Calculated properties

Compound, Case, Functional, Remark, "Energy of the transition state less that on the clean surface, both relative to the gas [eV]"
reaction Mo(acac)3* → Mo(CH3C(O)CC(CH3)O)(acac)2* + H* on Mo(110) precovered with 24.0 B per nm², "1.75 nm² cell, acac: acetylacetonate", optB88-vdW//rev-vdW-DF2, the same calculation in rev-vdW-DF2 missed its lab check on clean surfaces' barriers; the search may have missed a lower arrangement of the layer; the clean surface was searched harder than the layer; it binds differently on the clean surface, 4.43
the reaction Rh(Me-amd)(CO)2* → Rh(CO)2* + Me-amd* on Rh(111) precovered with 5.7 NH per nm², "1.57 nm² cell, Me-amd: N,N'-dimethylacetamidinate", RPBE//rev-vdW-DF2, "the barrier may be too high, as the path starts above the reactants' lowest state; it binds differently on the clean surface", 1.40
splitting of surface-bound SiH2I2 into adsorbed SiH2I and one iodine adatom on the silicon-terminated (112) face of tetragonal MoSi2 precovered with 6.5 bromine atoms per square nanometer, 1.24 nm² surface supercell, RPBE//rev-vdW-DF2, "the layer has a lower arrangement that the search missed; the barrier may be too high, as the path starts above the reactants' lowest state; the surface itself rearranges; the layer rearranges into a higher form than its reference, and a lower one may exist; it binds differently on the clean surface", 3.17
reaction Sc(MeCp)3* → Sc(MeCp)2* + (MeCp)* on Al/Sc-terminated Al3Sc(111) precovered with 6.9 CH3 per nm², 2.03 nm² surface supercell, optB88-vdW//rev-vdW-DF2, "the same calculation in rev-vdW-DF2 missed its lab check on clean surfaces' barriers; only an estimate, as no saddle converged; it binds differently on the clean surface; the clean surface's value is doubtful", 2.05
CH3CH(CH3)OH* → CH3CH(CH2)OH* + H* step on the (111) facet of Ir precovered with 1.9 hfac per nm², "1.61 nm² cell, hfac: hexafluoroacetylacetonate", optB88-vdW//rev-vdW-DF2, the same calculation in rev-vdW-DF2 missed its lab check on clean surfaces' barriers; the clean surface's cell may differ in width, -0.26
the reaction Ni(CH2CHCH2)2* → Ni(CH2CHCH2)(CH2CHCH)* + H* on Ni-terminated δ-Ni2Si(100) (axes b < a < c) precovered with 5.7 Cl per nm², 1.05 nm² cell, RPBE//rev-vdW-DF2, it binds differently on the clean surface, 2.33
reaction Ru(PhEt)(chd)* → Ru(chd)* + PhEt* on Ru(0001) precovered with 7.5 CO per nm², "1.59 nm² cell, PhEt: ethylbenzene, chd: 1,3-cyclohexadiene", rev-vdW-DF2, this method missed its lab check on clean surfaces' barriers; the clean surface's value is doubtful; DFT didn't follow the whole path; the saddle is mainly another motion than the bond's breaking, -0.31
the reaction Ru(tmm)(CO)3* → Ru(CO)3* + tmm* on Al-terminated RuAl(100) precovered with 3.1 CH3CH(CH2)CH3 per nm², "1.61 nm² cell, tmm: trimethylenemethane", RPBE//rev-vdW-DF2, "only an estimate, as no saddle converged; the clean surface's value is doubtful", 4.56
"bond scission in SiH3CH3* yielding SiH2CH3* + H* on TiSi2(111) (Strukturbericht C54, Si-terminated, 8.8 preadsorbed Si* per nm²)", 1.36 nm² surface supercell, r²SCAN+rVV10//rev-vdW-DF2, the same calculation in rev-vdW-DF2 missed its lab check on clean surfaces' barriers; it binds differently on the clean surface; the clean surface's value is doubtful, 0.99
the reaction SiH3N(CH3)2* → SiH2N(CH3)2* + H* on Si-terminated CoSi2(111) precovered with 3.6 N(CH3)2 per nm², 1.12 nm² cell, optB88-vdW//rev-vdW-DF2, the same calculation in rev-vdW-DF2 missed its lab check on clean surfaces' barriers; it binds differently on the clean surface; the clean surface's value is doubtful, 0.73
formation of Al(CH3)Cl* and CH3* from Al(CH3)2Cl* on the Al-terminated (110) face of Al3Ta precoated with aluminum at 17.2 at./nm², 1.4 nm² surface supercell, rev-vdW-DF2, this method missed its lab check on clean surfaces' barriers; the clean surface was searched harder than the layer; the clean surface's value is doubtful, 0.51
SiCl2* dissociation into SiCl* and Cl* on Si-terminated Mo3Si(110) with 8.9 preadsorbed C atoms per nm², 1.35 nm² surface supercell, optB88-vdW//rev-vdW-DF2, the same calculation in rev-vdW-DF2 missed its lab check on clean surfaces' barriers; the saddle has no imaginary mode on a rigid slab; the surface itself rearranges; may include a further rebuilding of the surface, 0.32
"surface reaction Al(CH3)2Cl* → Al(CH3)2* + Cl* on NiAl (110), Al/Ni-terminated, carrying 3.7 Cp per nm² beforehand", 1.64 nm² surface supercell, rev-vdW-DF2, "this method missed its lab check on clean surfaces' barriers; only an estimate, as no saddle converged; it binds differently on the clean surface; the clean surface's cell may differ in width", 1.37
reaction H2* + Cl* → HCl* + H* on Si-terminated tetragonal WSi2(112) precovered with 8.0 Cl per nm², 1.24 nm² surface supercell, r²SCAN+rVV10//rev-vdW-DF2, "the same calculation in rev-vdW-DF2 missed its lab check on clean surfaces' barriers; the layer has a lower arrangement that the search missed; the barrier may be too high, as the path starts above the reactants' lowest state; the surface itself rearranges; may include a further rebuilding of the surface; DFT didn't follow the whole path", 1.11
SiH3CH3* dissociation into SiH2CH3* and H* on Si-terminated NiSi2(111) with 15.6 preadsorbed Ni atoms per nm², 1.15 nm² surface supercell, r²SCAN+rVV10//rev-vdW-DF2, the same calculation in rev-vdW-DF2 missed its lab check on clean surfaces' barriers; it binds differently on the clean surface; the top lies below the separated reactants or products, -2.37
NbCl5* → NbCl4* + Cl* over Si-terminated NbSi2(10-12) in the presence of 6.5 CH3 per nm², 1.53 nm² surface supercell, RPBE//rev-vdW-DF2, "the surface itself rearranges; the layer rearranges into a higher form than its reference, and a lower one may exist; may include a further rebuilding of the surface; getting through the layer probably has a higher barrier; it binds differently on the clean surface", 3.58